Calculated properties

Compound & Space group & Functional & Length of lattice vector a [Å] & Length of lattice vector c [Å] & Mass per unit volume [g/cm3] & Mean nearest-neighbour (NN) spacing [Å] & Shortest center-to-vertex distance in the Cs coordination polyhedron [Å] & Maximum first-shell bond length around cesium [Å] \\
\hline
Cs$_2$TiBr$_5$I & #107 & r²SCAN & 7.811 & 10.89 & 4.199 & 2.852 & 3.882 & 3.909 \\